{"formula": "MgIrAgAl", "sg": "No. 216", "xc": "r2SCAN", "formation energy [eV per atom]": -0.42}
{"formula": "IrRu", "sg": "I41/amd", "xc": "r2SCAN", "resistivity times mean free path, ρλ (in the basal plane) [10⁻¹⁶ Ω m²]": 3.940, "resistivity times mean free path, ρλ (along c) [10⁻¹⁶ Ω m²]": 4.325}